First-principles data

- Au2Cd3 [P-3m1, No. 164]: MS-B86bl DOS within ~0.2 eV of E_F 0.330 states/eV per atom
- Cu3ZnGa2 [P4/mmm, No. 123]: optB88-vdW DOS within ~0.2 eV of E_F 0.228 states/eV per atom
- SrCaPt2Zn [Imm2, No. 44]: HSE06 DOS within ~0.2 eV of E_F 0.363 states/eV per atom
- SrAuZn2Ga [I4mm, No. 107]: PBEsol DOS within ~0.2 eV of E_F 0.492 states/eV per atom, VRH shear modulus G 20.94 GPa, aggregate Young's modulus Y (VRH) 57.06 GPa, elastic tensor component C11 105.6 GPa, elastic tensor component C12 32.96 GPa, elastic tensor component C13 64.69 GPa